AlN, Al monovacancy complexed with an O-for-N substitution, charge -1, spin 1/2, about C1 symmetry, nucleus: Al with 4 N at 1.87 to 1.90 Å, 1.87 Å from the atom with the most spin | PBEsol on HSE06 geometries | ²⁷Al quadrupolar coupling constant: 3.56 MHz | Voronoi atomic spin population ρ: 0.000 electrons
α-Al2O3 (R-3c, No. 167), Hf-for-Al substitution, charge 0, spin 1/2, about C3 symmetry, nucleus: Al with 6 O at 1.82 to 1.99 Å, 2.91 Å from the atom with the most spin, mean of 3 alike | r²SCAN on HSE06 geometries (remark: the sign means little, as η is near 1) | ²⁷Al quadrupolar coupling constant: -2.42 MHz